GaN, Mg_Ga-Ge_Ga pair, q = 0, point group C1; RPBE at r²SCAN's lattice; interatomic distance d_Mg–N from the defect Mg, averaged over 4 adjacent N atoms: 2.029 angstrom